monoclinic V₂LaSr₅O₇N₃ (P2₁) by r2SCAN -> shear modulus 41 GPa, Young's modulus 100 GPa
hexagonal intermetallic Sc₆InGa (P-6m2) by r2SCAN -> shear modulus 43 GPa, Young's modulus 106 GPa
L12 Al₃Mg by r2SCAN -> shear modulus 43 GPa, Young's modulus 109 GPa
TaBO4 (I41/amd) by r2SCAN -> shear modulus 171 GPa, Young's modulus 432 GPa
triclinic Na₅LiC₆O₁₂ (P-1) by r2SCAN+rVV10 -> shear modulus 20 GPa, Young's modulus 52 GPa
CsKIn2F6 (Pmn21) by r2SCAN+rVV10 -> shear modulus 15 GPa, Young's modulus 39 GPa
tetragonal Pt₄RhOsNi₂Co (I4mm) by r2SCAN -> shear modulus 124 GPa, Young's modulus 321 GPa
Bi3In2Ga3O12 (Ia-3d) by r2SCAN -> shear modulus 61 GPa, Young's modulus 160 GPa
AgTaF8 (P-1) by r2SCAN+rVV10 -> shear modulus 7 GPa, Young's modulus 17 GPa
monoclinic Tl₂Ba₅Mn₅S₁₂O₄₈ (P2) by r2SCAN+U -> shear modulus 24 GPa, Young's modulus 58 GPa
monoclinic Ca₂Ge₃ (calcium germanide) (P2₁/m) by r2SCAN -> shear modulus 41 GPa, Young's modulus 99 GPa
monoclinic Gd₅Ru₂O₁₂ (gadolinium ruthenium oxide) (C2/m) by r2SCAN -> shear modulus 69 GPa, Young's modulus 182 GPa
monoclinic Ga₂BAs₃ (Cc) by r2SCAN -> shear modulus 65 GPa, Young's modulus 156 GPa
rhombohedral Ni₇Zn₆Ge₂ (nickel zinc germanide) (R-3m) by r2SCAN -> shear modulus 44 GPa, Young's modulus 119 GPa
Cu2MgSnSe4 (I-4) by r2SCAN -> shear modulus 23 GPa, Young's modulus 60 GPa
monoclinic Bi₂BeS₄ (bismuth beryllium sulfide) (P2₁/c) by r2SCAN -> shear modulus 16 GPa, Young's modulus 41 GPa